DFT results

Compound & Space group & Case & Theory & Remark & Result \\
\hline
PdPt$_{3}$Ge$_{4}$ & Pm & biaxially strained by +2.25% in the (010) plane, cell otherwise fixed & PBE & - & near-Fermi-level density of states (DOS, window half-width ≈ 0.2 eV) 0.290 states/eV per atom; strain energy 14.56 meV per atom; mean in-plane stress σ$_{∥}$ (positive = tensile) 6.013 GPa \\
WRuIrCo & Pmmm & - & PBE & - & near-Fermi-level density of states (DOS, window half-width ≈ 0.2 eV) 0.515 states/eV per atom; mean Fermi speed 4.753 10⁵ m/s \\
TiNbAlC & P$\bar{6}$m2 & - & RPBE & - & near-Fermi-level density of states (DOS, window half-width ≈ 0.2 eV) 0.341 states/eV per atom \\
SnGe$_{6}$C & P3m1 & - & MS2 & - & near-Fermi-level density of states (DOS, window half-width ≈ 0.2 eV) 0.049 states/eV per atom \\
TiTaMo$_{6}$ & P4/mmm & under an applied pressure of 6 GPa & PBEsol & - & near-Fermi-level density of states (DOS, window half-width ≈ 0.2 eV) 0.572 states/eV per atom \\
rhombohedral Ag5AsBr2 & R-3m, no. 166 & - & r2SCAN & - & near-Fermi-level density of states (DOS, window half-width ≈ 0.2 eV) 0.162 states/eV per atom \\
NiAgSi4 & P4/mmm & - & PBEsol & - & near-Fermi-level density of states (DOS, window half-width ≈ 0.2 eV) 0.365 states/eV per atom \\
PdAu6AgIn2 & P3m1 & - & AM05 & doubtful & near-Fermi-level density of states (DOS, window half-width ≈ 0.2 eV) 0.337 states/eV per atom \\